First-principles data

Task: estimate the rev-vdW-DF2//r2SCAN+rVV10 result for an inhibitor layer of bis(dimethylamino)dimethylsilane (bound by SiMe2(NMe2)2 + H* → SiC4H12N* + C2H7N) on amorphous SiO2 with 4.1 OH per nm² (1.45 nm² cell) (remark: r2SCAN+rVV10 missed its lab check on layers' densities and losses; one patch of a glass that a learned potential made; the slab has a lower form).
Answer: areal density at saturation (limit: no sites left, or further molecules bound more than 0.7 eV less strongly than the first) 2.1 molecules per nm²

Task: estimate the RPBE//r2SCAN+rVV10 result for an inhibitor layer of octylphosphonic acid (bound by OctPO3H2 → PC8H18O3* + ½ H2) on bare copper(111) (1.48 nm² cell) (remark: r2SCAN+rVV10 missed its lab check on layers' densities and losses).
Answer: areal density at saturation (limit: no sites left, or further molecules bound more than 1.4 eV less strongly than the first) 4.7 molecules per nm²

Q: What does rev-vdW-DF2//r2SCAN+rVV10 give for an inhibitor layer of benzenethiol (bound by PhSH + OH* → C6H5S* + H2O) on amorphous HfO2 with 6.7 OH per nm² (1.19 nm² cell) (remark: r2SCAN+rVV10 missed its lab check on layers' densities and losses; one patch of a glass that a learned potential made; the full layer is unfavourable at 200 °C and 100 Pa)?
A: The areal density at saturation (limit: no sites left, or further molecules bound more than 0.7 eV less strongly than the first) is 4.2 molecules per nm².

Task: estimate the rev-vdW-DF2//r2SCAN+rVV10 result for an inhibitor layer of CF3C2H4SH (bound by CF3C2H4SH → C3H4SF3* + ½ H2) on bare W(110) (1.48 nm² cell) (remark: r2SCAN+rVV10 missed its lab check on layers' densities and losses; its electronic state is in doubt).
Answer: areal density at saturation (limit: no sites left, or further molecules bound more than 2.0 eV less strongly than the first) 6.1 molecules per nm²

Q: What does optB88-vdW//r2SCAN+rVV10 give for an inhibitor layer of 1,2-ethanedithiol (bound by ethanedithiol + OH* → C2H5S2* + H2O) on a-Al2O3 with a surface OH coverage of 7.2 per nm² (1.11 nm² cell) (remark: r2SCAN+rVV10 missed its lab check on layers' densities and losses; one patch of a glass that a learned potential made; the full layer is unfavourable at 200 °C and 100 Pa; the slab has a lower form)?
A: The areal density at saturation (limit: no sites left, or further molecules bound more than 0.5 eV less strongly than the first) is 2.7 molecules per nm².

Task: estimate the r2SCAN+rVV10 result for an inhibitor layer of butylphosphonic acid (bound by BuPO3H2 → PC4H10O3* + ½ H2) on bare molybdenum(110) (1.54 nm² cell) (remark: this method missed its lab check on layers' densities and losses).
Answer: areal density at saturation (limit: no sites left, or further molecules bound more than 2.0 eV less strongly than the first) 5.9 molecules per nm²